Simulation summary

* PrFe2C2 (I4/mmm): PET-OMat-S (machine-learned potential) lowest zone-centre optic mode frequency (negative when imaginary) 104.6 cm^-1
* tetragonal NbCu$_2$Al (P4/mmm, tetragonal): DFT (r2SCAN) lowest zone-centre optic mode frequency (negative when imaginary) 151.9 cm^-1
* CsHgAlCl6 (P312): DFT-PBEsol lowest zone-centre optic mode frequency (negative when imaginary) 35.25 cm^-1, average ε$_∞$ 2.947, direction-averaged n(0) 1.717, birefringence n$_∥$ − n$_⊥$ relative to the optic axis -0.169
* Ni3CuAl2 (P3m1): MACE-MPA-0 (machine-learned potential) lowest zone-centre optic mode frequency (negative when imaginary) 71.71 cm^-1
* tetragonal B$_4$NPAs$_2$ (P$\bar{4}$m2, tetragonal): GFN1-xTB (tight binding) lowest zone-centre optic mode frequency (negative when imaginary) -112.9 cm^-1
* cubic molybdenum hexafluoride (Im$\bar{3}$m, cubic), at 6 GPa: vdW-DF lowest zone-centre optic mode frequency (negative when imaginary) -135.3 cm^-1
* tetragonal carbon disulfide (P4$_2$/mnm, tetragonal), at 3 GPa: rVV10 lowest zone-centre optic mode frequency (negative when imaginary) 84.51 cm^-1
* hexagonal NbMoIr$_6$ (P$\bar{6}$m2, hexagonal): PET-OMAD-S (machine-learned potential) lowest zone-centre optic mode frequency (negative when imaginary) 100.2 cm^-1
* cubic ordered Cs$_{0.75}$Rb$_{0.25}$I (Im$\bar{3}$m, cubic): DFT-PBEsol lowest zone-centre optic mode frequency (negative when imaginary) 24.98 cm^-1, average ε$_∞$ 3.459, direction-averaged n(0) 1.860, birefringence n$_∥$ − n$_⊥$ relative to the optic axis 0.000
* orthorhombic HfPtO$_4$ (Cmmm, orthorhombic), started as Cmmm: rev-vdW-DF2 lowest zone-centre optic mode frequency (negative when imaginary) 107.8 cm^-1
* hexagonal Mo$_4$GaPbC$_2$ (P$\bar{6}$m2, hexagonal): PET-MAD-S 1.6 (machine-learned potential) lowest zone-centre optic mode frequency (negative when imaginary) 60.05 cm^-1
* tetragonal Mg$_3$Sc$_4$Al (P4/mmm, tetragonal): DFT-PBEsol lowest zone-centre optic mode frequency (negative when imaginary) 95.49 cm^-1
* monoclinic Zr$_2$TaC$_2$ (C2/c, monoclinic): DFT-PBEsol lowest zone-centre optic mode frequency (negative when imaginary) 125.7 cm^-1
* trigonal TiLi2I6 (P-31m): PET-OMAD-S+D3(BJ) (machine-learned potential) lowest zone-centre optic mode frequency (negative when imaginary) 41.02 cm^-1
* Pb3Be2S5 (I4/mmm): DFT-PBEsol lowest zone-centre optic mode frequency (negative when imaginary) -366.1 cm^-1
* tetragonal Ba$_4$Sn$_3$O$_{10}$ (I4/mmm, tetragonal): SevenNet-0 (machine-learned potential) lowest zone-centre optic mode frequency (negative when imaginary) 52.71 cm^-1
* monoclinic Pb$_3$Sn$_2$CdS$_6$ (C2/m, monoclinic): PET-OMAD-S (machine-learned potential) lowest zone-centre optic mode frequency (negative when imaginary) 36.76 cm^-1
* tetragonal Ca$_2$ScSbO$_6$ (P4/mmm, tetragonal): PET-OMat-S (machine-learned potential) lowest zone-centre optic mode frequency (negative when imaginary) -107.0 cm^-1
* tetragonal ordered Ti$_{0.5}$Hf$_{2.5}$Ta$_2$ (P4/mmm, tetragonal): PET-OMat-S (machine-learned potential) lowest zone-centre optic mode frequency (negative when imaginary) 35.59 cm^-1
* RuFeCoGa (F-43m): MACE-MPA-0 (machine-learned potential) lowest zone-centre optic mode frequency (negative when imaginary) 189.7 cm^-1
* tetragonal FeIr$_3$Ga$_2$ (P4/mmm, tetragonal): SevenNet-0 (machine-learned potential) lowest zone-centre optic mode frequency (negative when imaginary) 59.02 cm^-1
* Pb3Sn3Se5Te (C2/m): PET-OMAD-S (machine-learned potential) lowest zone-centre optic mode frequency (negative when imaginary) -52.49 cm^-1
* rhombohedral carbonyl sulfide (R3m, rhombohedral), at 0.5 GPa: PET-OMat-S+D3(BJ) (machine-learned potential) lowest zone-centre optic mode frequency (negative when imaginary) 124.0 cm^-1
* LaAuPb (P63mc), +0.75% shear strain between [1-100] and [0001]: DFT-PBEsol lowest zone-centre optic mode frequency (negative when imaginary) 55.55 cm^-1
* cubic ordered Si$_{0.5}$Sn$_{0.5}$ (F$\bar{4}$3m, cubic), +1.5% biaxial strain in the (111) plane, other dimensions held: DFT-PBEsol lowest zone-centre optic mode frequency (negative when imaginary) 332.1 cm^-1
* rhombohedral Ag$_2$Zn$_3$Al$_3$ (R32, rhombohedral): DFT-PBEsol lowest zone-centre optic mode frequency (negative when imaginary) 63.89 cm^-1
* C16H22Br6F2Sb2Sn (P-1): r²SCAN+D3(BJ) lowest zone-centre optic mode frequency (negative when imaginary) 26.45 cm^-1, average ε$_∞$ 3.075, direction-averaged n(0) 1.754
* tetragonal ScTaCoZn (P4mm, tetragonal): MACE-MPA-0 (machine-learned potential) lowest zone-centre optic mode frequency (negative when imaginary) 81.01 cm^-1
* tetragonal LaIrPdSb$_2$ (P4/nmm, tetragonal): SevenNet-0 (machine-learned potential) lowest zone-centre optic mode frequency (negative when imaginary) 11.17 cm^-1
* trigonal ordered Sn$_{0.1875}$Ge$_{0.75}$Si$_{0.0625}$ (P3m1, trigonal): MACE-MPA-0 (machine-learned potential) lowest zone-centre optic mode frequency (negative when imaginary) 26.88 cm^-1
* cubic TaTi$_2$ (Fd$\bar{3}$m, cubic): DFT-PBEsol lowest zone-centre optic mode frequency (negative when imaginary) -54.20 cm^-1
* hexagonal Ti$_2$ZrC (P6$_3$/mmc, hexagonal): DFT-PBEsol lowest zone-centre optic mode frequency (negative when imaginary) 19.46 cm^-1